Computed values

amorphous gallium zinc oxide with an atomic Ga:Zn ratio of 1:1, O atom (bonded to 2 Ga and 2 Zn; 3.86 Å from the defect) at interstitial H (charge +1; as a hydroxyl; nearest metals Ga at 2.3 Å, Ga at 2.3 Å, Zn at 2.4 Å, Ga at 2.7 Å and Zn at 3.0 Å) by r2SCAN (remark: such values missed their lab check; a learned potential made the glass; includes a lasting rearrangement of the glass) -> electric quadrupole coupling constant C_Q of the O-17 nucleus 3.72 MHz, η (EFG) 0.07
β-Si3N4 (P63/m), P on Si's site by DD-RSH-CAM (remark: the carriers may be the host's own; a charge may not be stable; this method missed its lab check) -> lowest stable net charge -5 e
(001) slab of HfO2 in the polar orthorhombic Pca2_1 phase between the NiO2 faces of shorted LaNiO3(001) electrodes, film of 8 cation planes, cubic perovskite LaNiO3 strained to match the film, sharp interfaces with a single domain, polarization referenced to cubic fluorite by PBEsol in Quantum ESPRESSO on r2SCAN+rVV10 geometries (remark: not checked against measurements; the electrode is strained by up to 6.6%; an electrode reconstructed; sensitive to spin; a band edge is near the Fermi level in r2SCAN+rVV10, so carriers may spill into the film) -> normal component of the electric field within the film (negative if directed against the polarisation) -0.1 MV/cm
α-cristobalite SiO2(101) with 4.9 single silanols per nm², band of the antisymmetric C-H stretch of CH3 bonded to C (2 modes per cell) at the reacting site after the step O-H* + Hf(MeCp)2Me(OMe) → O-Hf(MeCp)Me(OMe)* + MeCpH, 1.6 nm² cell by r2SCAN+rVV10 (remark: such values missed their lab check in r2SCAN+rVV10; the product may have lower forms) -> harmonic wavenumber of the lowest mode in the band 3076 cm-1, maximum harmonic wavenumber among the band's modes 3103 cm-1, vibrational wavenumber (harmonic, probing field normal to the surface) 3082 cm-1, ω_harm (E ∥ surface) 3095 cm-1
F-modified m-ZrO2(001) with 7.5 nm⁻² bridge-bonded F, after 2:1 F-for-O substitution of 0.9 O nm⁻², reaction O(surface) + F2(g) → 2 F(surface) + 1/2 O2(g), 1.07 nm² slab cell by HSE06//r2SCAN+rVV10 (remark: not checked against measurements; a rebuilt layer, which a real surface needn't reach) -> ΔEr averaged over coverage from 0 to this value -4.80 eV
reaction Ti(N(CH3)2)2Cl2* → Ti(CH3NCH2)(N(CH3)2)Cl2* + H* on Al-terminated Al3Ti(110) precovered with 7.1 CH3 per nm², slab cell with a surface area of 1.4 nm² by r2SCAN+rVV10//rev-vdW-DF2 (remark: the same calculation in rev-vdW-DF2 missed its lab check on clean surfaces' barriers; the layer has a lower arrangement that the search missed; the program warned about an electronic state; the search may have missed a lower arrangement of the layer; the layer is metastable) -> apparent activation energy relative to the gas-phase reactant 1.44 eV
Pt(111) with one Pt atom 4.6 Å below the surface replaced by Ir by r2SCAN+rVV10 on rescaled rev-vdW-DF2 geometries (remark: the same calculation in rev-vdW-DF2 missed its lab check on pure metals) -> substitution energy E_sub (Ir on the Pt site, elemental solid reference states) 0.22 eV
zinc-blende ZnS (F-43m), vacancy of Zn, net spin 1 μB at charge +1 and 0 μB at charge 0 by r2SCAN (remark: the spin is unsure; one charge would lose its carrier to a band; from an extrapolated curve; such values missed their lab check) -> reorganization energy in charge state +1, from the optimized geometry of charge state 0 0.13 eV, Huang–Rhys factor S for relaxation in charge state +1 from the geometry of charge state 0 5.5
ruthenium monosilicide (RuSi) (Pm-3m, cubic), Y diffusing by the vacancy mechanism, on the Si sublattice, in a pair with one Si vacancy by r2SCAN -> Bader charge of Y in the lowest-energy configuration 1.46 e, local magnetic moment on Y in the most stable configuration 0 μB, defect relaxation volume in the ground state 5.2 Å³, d_min(Y-Ru) in the lowest-energy configuration 2.64 Å, d_min(Y-Si) in the lowest-energy configuration 2.94 Å
ordered Hf0.5Zr0.5O2 (Pc, monoclinic), substitutional Y impurity at the Hf site, polar orthorhombic phase, Hf and Zr in alternate (001) planes, charge +1, spin 1, about C1 symmetry, nucleus: O with 2 Hf at 2.06 to 2.12 Å and 1 Zr at 2.19 Å, 2.72 Å from the atom with the most spin by HSE06 (remark: a lower, rearranged state exists; the defect's images may have set the spin's place) -> l = 1 component of the spin population in the atom's PAW sphere 0.033 electrons
an extra N atom in amorphous W36Si14N50, in one cell, at the highest saddle of the easiest endless path, with nearby atoms W 1.78, W 1.95, W 2.42 Å away, without zero-point energy by PBEsol on rescaled r2SCAN geometries (remark: not checked against measurements; an unconverged hop may be higher; exchange with the host's own atoms wasn't searched, and may be easier; for H in metallic glasses such barriers are mostly above the measured ones; a learned potential made the glass) -> permeation activation energy (per atom, referenced to gas-phase N2) 2.17 eV, Ea,diff 4.09 eV
clean Mo(110) surface, band of the C-H stretch of CH2 bonded to two Mo and O (the lower in wavenumber of 2 such; one mode per cell) at the reacting site after the step OMe* → H2C=O* + H* (earlier: OMe is adsorbed alone), 1.1 nm² per periodic cell by rev-vdW-DF2 (remark: not checked against measurements; the product may have lower forms) -> infrared intensity I⊥ (per cell, field perpendicular to the surface plane) 0.1 km/mol
H-covered, 2×2-reconstructed InP(001) surface, neutral Cd atom on In's site, 1 H/dimer, cell area 1.39 nm² by rev-vdW-DF2//r2SCAN+rVV10 (remark: r2SCAN+rVV10 missed its lab check) -> segregation energy from the tenth atomic layer to the second atomic layer (negative if favourable) -0.31 eV, segregation energy from the tenth atomic layer to the fourth atomic layer (negative if favourable) -0.28 eV, segregation energy from the tenth atomic layer to the sixth atomic layer (negative if favourable) -0.05 eV, segregation energy from the tenth atomic layer to the eighth atomic layer (negative if favourable) -0.04 eV
amorphous Ga-Zn oxide (Ga:Zn = 5:1), Ga atom (bonded to 5 O at 1.87 to 1.98 Å), defect-free, quenched sample 7 by r2SCAN with semicore states (remark: such values missed their lab check; a learned potential made the glass) -> gallium-71 quadrupolar coupling C_Q 15.1 MHz
bare GaN (10-10) substrate, C atom (in CH3Ga; bonded to 3 H and Ga) of reacted GaMe3 (split into CH3Ga (on Ga and N) and 2 × CH3 (on Ga)), θ = 1.01 nm⁻² by r2SCAN on r2SCAN+rVV10 geometries (remark: other products may be lower) -> initial-state Bader charge of C (no core hole) -0.41 e, Bader charge of C with the core hole (hole charge included) -1.22 e, change in adsorbate Bader electron population from the ground state to the core-hole state (overestimates electron transfer) 0.35
reaction TiN(s) + Ti(CH3CH(CH3)O)4(g) → 2 TiO2(s) + 5 C(s) + 1/2 N2(g) + 7 CH4(g) by rev-vdW-DF2 (remark: this method missed its lab check, putting depositions too far uphill) -> electronic energy change of the reaction, ΔE -5.05 eV, free energy of reaction, ΔGr, at 200 °C and a partial pressure of 1 bar for each gas -9.42 eV, free energy of reaction, ΔGr, at 300 °C and a partial pressure of 1 bar for each gas -10.19 eV, free energy of reaction, ΔGr, at 400 °C and a partial pressure of 1 bar for each gas -10.95 eV
monoclinic hafnium(IV) oxide (P21/c, monoclinic), Lu-Cu pair (Lu_Hf–Cu_i), charge +1, spin 1/2, about C1 symmetry, nucleus: O with 1 Cu at 1.91 Å, 2 Hf at 2.11 to 2.18 Å and 1 Lu at 2.25 Å, 1.91 Å from the atom with the most spin by r2SCAN on HSE06 geometries (remark: in a test radical the isotropic part was over 25% off the all-electron value) -> isotropic hyperfine parameter a for ¹⁷O -43.1 MHz, electron–nuclear dipolar coupling constant T for ¹⁷O (A∥ = A_iso + 2T) -18.5 MHz
anatase TiO2(101) fluorinated to 10.3 F per nm², ligand transfer F* + AlCl(CH3)2 → CH3* + AlFCl(CH3), which hands CH3 to a top Ti atom (originally bonded to 4 O and 2 F), 1.16 nm² slab cell by RPBE//r2SCAN+rVV10 (remark: r2SCAN+rVV10 missed its lab check on barriers; a higher saddle may lie on the way; a more strongly bound state lies off this path; the path was followed in a higher electronic state) -> effective barrier including desorption, defined as the largest rise from any state to a later state 1.04 eV
gaseous EtSH, name: ethanethiol by binary-encounter-Bethe (BEB) theory on G0W0 levels//ωB97X-D3(BJ) (remark: not checked against measurements) -> total electron ionization cross section at 10 eV 0.127 Å², total electron ionization cross section at 12 eV 0.549 Å², total electron ionization cross section at 15 eV 1.67 Å², total electron ionization cross section at 20 eV 4.06 Å², total electron ionization cross section at 30 eV 7.44 Å², total electron ionization cross section at 50 eV 9.95 Å²
indium gallium zinc oxide (InGaZnO4), knocked-on oxygen atom, layered, Ga/Zn-ordered structure, axes b < a < c, bonded to 3 In and 1 Zn, 182-atom cell at 0 K, kicked along [-0.74 1 -0.52], 51° from pointing at a bonded neighbour, on a line that passes 0.7 Å from the Ga atom 3.8 Å ahead, one trajectory after a recoil of 17.2 eV by PBEsol on r2SCAN geometries (remark: not checked against measurements; may be off, as a trajectory didn't conserve energy well; may depend on the k-points and the cell's size) -> max. PE over trajectory frames (perfect lattice taken as zero) 10.78 eV
H-saturated Si(100)-2×1 (two H per dimer, one on each Si), band of the symmetric Si-C stretch of CH3 bonded to Si (mixed with the bend of SiH bonded to three Si; one mode per cell) at the reacting site after the step Si-H* + SiMe3Cl → Si-SiMe3* + HCl, 1.2 nm² per periodic cell by rev-vdW-DF2 (remark: not checked against measurements; the product may have lower forms) -> infrared intensity I⊥ (per cell, field perpendicular to the surface plane) 3.7 km/mol
atomic Cl adlayer on Rh(100), slab cell with a surface area of 1.16 nm² by RPBE//rev-vdW-DF2 -> integral formation energy per adsorbate at 0.9 nm⁻², referred to gaseous Cl2 -1.86 eV, integral formation energy per adsorbate at 3.4 nm⁻², referred to gaseous Cl2 -1.83 eV, integral formation energy per adsorbate at 5.2 nm⁻², referred to gaseous Cl2 -1.74 eV, integral formation energy per adsorbate at 6.9 nm⁻², referred to gaseous Cl2 -1.66 eV, integral formation energy per adsorbate at 7.7 nm⁻², referred to gaseous Cl2 -1.51 eV, integral formation energy per adsorbate at 8.6 nm⁻², referred to gaseous Cl2 -1.38 eV
amorphous In-Ga-Zn oxide (In:Ga:Zn = 2:1:1), O atom (bonded to 2 In and 1 Zn; 3.94 Å from the defect) at an O vacancy (charge +2; the missing O was bonded to 2 In and 1 Ga; nearest metals In at 2.0 Å, In at 2.3 Å, Ga at 2.5 Å, In at 3.1 Å and In at 3.4 Å) by HSE06 on r2SCAN geometries (remark: such values missed their lab check; a learned potential made the glass; includes a lasting rearrangement of the glass) -> electric quadrupole coupling constant C_Q of the O-17 nucleus 4.43 MHz
amorphous In-Ga oxide (In:Ga = 1:5), O atom (bonded to 1 In and 2 Ga; 2.49 Å from the defect) at an O vacancy holding one H (charge -1; as H on metal; the missing O was bonded to 1 In and 2 Ga; nearest metals Ga at 1.4 Å, Ga at 1.6 Å, In at 2.4 Å, Ga at 2.8 Å and Ga at 3.4 Å) by r2SCAN (remark: not checked against measurements; a learned potential made the glass; metals trap two of the electrons, and in HSE06 such forms are almost never as stable as charge +1; without the cell's charged background, about 0.2 eV higher per unit of positive charge; with the core hole its sign may differ) -> O 1s binding energy shift in the initial-state approximation, relative to the O mean in the pristine film -0.52 eV, initial-state chemical shift of the O 1s XPS binding energy from the same atom's defect-free value -0.24 eV